Computed values

SevenNet-0 (machine-learned potential) run on Ti₂PbCaO₅S in Amm2 (remark: doubtful: the cell and its end members may not have kept one structure) finished: energy of mixing from Pb2Ti2O5S and Ca2Ti2O5S in the Amm2 structure = 8.219 meV/atom